First-principles data

Compound, System, Functional, Remark, "Log10 of the reaction probability per collision from the gas (300 °C, if the layer doesn't block it)"
CH3OH* dissociation into CH2OH* + H* on the Ir(111) surface at an acac coverage of 1.9 nm⁻², "1.61 nm² cell, acac: acetylacetonate", harmonic transition-state theory on RPBE//rev-vdW-DF2, any barrier to entering the layer is left out, -9.3
the reaction CH3CH2OH* → CH3CHOH* + H* on Mo(110) precovered with 5.3 I per nm², 1.12 nm² cell, harmonic transition-state theory on optB88-vdW//rev-vdW-DF2, "the same calculation in rev-vdW-DF2 missed its lab check on clean surfaces' barriers; the barrier may be too high, as the path starts above the reactants' lowest state", -6.8
CH3CH(CH3)OH* dissociation to CH3CH(CH3)O* and H* on Ru(0001) with 1.9 preadsorbed methylcyclopentadienyl groups per nm², 1.59 nm² cell, harmonic transition-state theory on rev-vdW-DF2, "this method missed its lab check on clean surfaces' barriers; any barrier to entering the layer is left out; may be too fast, as any rise to the separated fragments isn't counted", -0.9